DFT results

When a freestanding (-111)-oriented monoclinic ZrO2 (P21/c) thin film with a thickness of 6 cation layers (clean surfaces, 2 Nd substituting for Zr and 1 O vacancy per 44 Å² cell, dopants in the subsurface (second) cation layer) is calculated with one-shot HSE06 on r2SCAN+rVV10 orbitals and geometries (remark: the same calculation in r2SCAN+rVV10 missed its lab check; includes a move of the O vacancy to the surface), the segregation energy from the film's middle (negative if favorable) is -0.444 eV per Nd.